WRu4Al3 (I4/mmm) was studied in PBEsol+SOC, where its calculated bandgap energy equals 0.00 eV.

Within MS-PBEl, KTlSeS (Ima2) (+2.25% uniaxial strain along [010], other dimensions held) is found to have a calculated bandgap energy of 1.69 eV.

Within r2SCAN+rVV10, BaIrSiO6 (P312) (-1% uniaxial strain along [11-20]) is found to have a calculated bandgap energy of 0.00 eV.

ZnAl2Se3Te (P1) was studied in DD-r2SCANH, where its calculated bandgap energy equals 3.25 eV.

Within evGW0@PBEsol, Hg2Mg4S3Se3 (P3m1) is found to have a calculated bandgap energy of 1.73 eV.

In experiments on Nb3Al (phase not stated), the band gap is 0 eV (a metal, no gap). Nb3Al (P4/mmm) was studied in TM, where its calculated bandgap energy equals 0.00 eV.

Sc3In3GaN7 (R3m) (+0.5% biaxial strain in the (0001) plane) was studied in r²SCAN, where its calculated bandgap energy equals 1.07 eV.

Within HSE12s, Rb2PdF5 (P4/mmm) (at 2.5 GPa) is found to have a calculated bandgap energy of 0.00 eV.

Experimentally, SiC (P63mc) has a band gap of 3.28 eV (4H, 300 K). 4H-SiC (P63mc) (started as P63mc) was studied in r²SCAN, where its calculated bandgap energy equals 2.61 eV.

In the lab, unstrained La2S3 (phase not stated) shows a band gap of 2.8 eV. La2S3 (R-3) (on the lattice of Lu2S3) was studied in HSE06, where its calculated bandgap energy equals 3.09 eV.

Hf2N2S (Immm) (-2.4% uniaxial strain along [010]) was studied in HSE06, where its calculated bandgap energy equals 3.17 eV.

Within r2SCANh, Cd3ZnS2Te2 (P3m1) (at 1.5 GPa) is found to have a calculated bandgap energy of 1.08 eV.

Mg2ZnS3 (Cc) was studied in PBEsol, where its calculated bandgap energy equals 2.86 eV.

Within PBEsol, TiTaGaC (P-3m1) (+3% biaxial strain in the (0001) plane) is found to have a calculated bandgap energy of 0.00 eV.

Measurements on ZnS (2H, P63mc) at ambient pressure find a band gap of 3.91 eV (2 K, gap at Gamma). wurtzite ZnS (P63mc) (at 4 GPa) was studied in HSE06, where its calculated bandgap energy equals 3.53 eV.

ScHOSe (P21/m) was studied in PBEsol, where its calculated bandgap energy equals 1.24 eV.